Simulation summary

## monoclinic V5S8 in C2/m, monoclinic, S-site Ga (site 2 of 3), 12.5% Ga substitution
optB86b-vdW results
density of states within about 0.4 eV of the Fermi level: 0.632 states/eV per atom
spin polarisation near the Fermi level: 12.43 %
net spin moment of the cell: 1.586 μB
largest spin moment on one atom: 1.474 μB

## hexagonal TiIrGe in P6_3/mmc, hexagonal, Ti-site Zr, 1 in every 12 substituted
r²SCAN+rVV10 results
density of states within about 0.4 eV of the Fermi level: 0.574 states/eV per atom

## USSe in Pnma
PBEsol results
density of states within about 0.4 eV of the Fermi level: 1.925 states/eV per atom
spin polarisation near the Fermi level: 91.85 %
largest spin moment on one atom: 1.791 μB

## orthorhombic Sc2ZrCoCu2Al3 in Amm2, orthorhombic, neutral Zr vacancy, 36-atom host supercell
r²SCAN+rVV10 results
density of states within about 0.4 eV of the Fermi level: 0.771 states/eV per atom

## orthorhombic Sr6IrRh in Amm2, orthorhombic, neutral Sr vacancy (site 4 of 4), 24-atom host supercell
mTASK results
density of states within about 0.4 eV of the Fermi level: 0.502 states/eV per atom

## cubic Sc2FePt in Fm-3m, cubic, Fe-site Al, 1 in every 8 substituted
PBEsol results
density of states within about 0.4 eV of the Fermi level: 0.566 states/eV per atom
spin polarisation near the Fermi level: 3.06 %
largest spin moment on one atom: 0.635 μB

## hexagonal YNbN2 in P6_3/mmc, hexagonal, Nb-site Zr, 1 in every 8 substituted
PBEsol results
density of states within about 0.4 eV of the Fermi level: 0.133 states/eV per atom

## orthorhombic CaAgCu2Ni2 in Imm2, orthorhombic
HSE06 results
density of states within about 0.4 eV of the Fermi level: 0.381 states/eV per atom
shear modulus (Hill average): 45.19 GPa
Young's modulus (Hill average): 117.7 GPa
Poisson's ratio (Hill average): 0.302
longitudinal speed of sound in a polycrystal: 4.654 km/s
transverse speed of sound in a polycrystal: 2.477 km/s

## hexagonal SrCuZn in P-62m, hexagonal
r²SCAN+D3(BJ) results
density of states within about 0.4 eV of the Fermi level: 0.559 states/eV per atom

## tetragonal Ni9Si2Sb in P4/mmm, tetragonal, neutral Sb vacancy, 48-atom host supercell
optB86b-vdW results
density of states within about 0.4 eV of the Fermi level: 0.803 states/eV per atom

## trigonal Ti3Ta4NbC4 in P3m1, trigonal
mBEEF results
density of states within about 0.4 eV of the Fermi level: 0.623 states/eV per atom

## trigonal Sc18Ni6PtAu11 in P31m, trigonal
r²SCAN results
density of states within about 0.4 eV of the Fermi level: 0.675 states/eV per atom

## tetragonal BaIr2BAs in I4mm, tetragonal
vdW-DF-C09 results
density of states within about 0.4 eV of the Fermi level: 0.336 states/eV per atom

## Mo3VS4Se4 in Imm2, Fe substituting for Mo (next to 4 S and 2 Se), 1 in 6
SG4 results
density of states within about 0.4 eV of the Fermi level: 0.169 states/eV per atom

## tetragonal La8SiGe5 in I-4, tetragonal, neutral La self-interstitial, 28-atom host supercell
LDA results
density of states within about 0.4 eV of the Fermi level: 0.646 states/eV per atom

## rhombohedral Sr2RuGa in R3m, rhombohedral
HSE06 results
density of states within about 0.4 eV of the Fermi level: 0.582 states/eV per atom
shear modulus (Hill average): 9.42 GPa
Young's modulus (Hill average): 25.25 GPa
elastic constant C11: 72.96 GPa
elastic constant C12: 39.53 GPa
elastic constant C13: 7.92 GPa

## hexagonal BaSr in P6_3/mmc, hexagonal
PBEsol results
density of states within about 0.4 eV of the Fermi level: 1.506 states/eV per atom

## tetragonal CaYPd5Si2 in P4/mmm, tetragonal, neutral Si vacancy, 36-atom host supercell
HISS results
density of states within about 0.4 eV of the Fermi level: 0.342 states/eV per atom

## Zr2NiCu3Si4 in P-4m2, Ag substituting for Cu (site 1 of 3), 1 in 12
r²SCAN results
density of states within about 0.4 eV of the Fermi level: 0.240 states/eV per atom

## MgAu5Bi in P4/mmm, Li substituting for Au (12-fold site), 1 in 20
OFR2 results
density of states within about 0.4 eV of the Fermi level: 0.357 states/eV per atom

## rhombohedral Bi, substitutional Sb impurity, 1 in every 32 substituted
HISS results
remark: doubtful
density of states within about 0.4 eV of the Fermi level: 0.089 states/eV per atom

## orthorhombic Ni2PO5 in Fddd, orthorhombic
r²SCAN results
density of states within about 0.4 eV of the Fermi level: 0.195 states/eV per atom
largest spin moment on one atom: 1.433 μB

## monoclinic Ge3SiC in Cm, monoclinic, Si-site Al (next to 1 C), 25% Al substitution
optB88-vdW results
density of states within about 0.4 eV of the Fermi level: 0.094 states/eV per atom

## orthorhombic Sc3S4 in Cmmm, orthorhombic, S-site P (4-fold site), 12.5% P substitution
WC results
density of states within about 0.4 eV of the Fermi level: 0.187 states/eV per atom

## trigonal Ni2AuInSb in P3m1, trigonal, neutral Au vacancy, 45-atom host supercell
PBEsol results
density of states within about 0.4 eV of the Fermi level: 0.457 states/eV per atom

## triclinic YAu8Al4 in P-1, triclinic, neutral Al vacancy, 26-atom host supercell
HSE06 results
density of states within about 0.4 eV of the Fermi level: 0.313 states/eV per atom

## trigonal Mg7Zn in P3m1, trigonal, neutral Zn vacancy, 72-atom host supercell
vdW-DF2 results
density of states within about 0.4 eV of the Fermi level: 0.377 states/eV per atom

## pyrite IrO2
r²SCAN results
density of states within about 0.4 eV of the Fermi level: 0.612 states/eV per atom

## Mo3Cu4Al4 in Cm
HSE12s+SOC results
density of states within about 0.4 eV of the Fermi level: 0.345 states/eV per atom

## VMnGaC in P-3m1
PBEsol results
density of states within about 0.4 eV of the Fermi level: 0.589 states/eV per atom
spin polarisation near the Fermi level: -2.29 %
largest spin moment on one atom: 2.035 μB

## monoclinic Zr6C3N2 in C2/m, monoclinic
SG4 results
density of states within about 0.4 eV of the Fermi level: 0.311 states/eV per atom

## trigonal TaNb2N3 in P-3m1, trigonal, N-site C (site 4 of 4), 1 in every 24 substituted
r²SCAN results
density of states within about 0.4 eV of the Fermi level: 0.209 states/eV per atom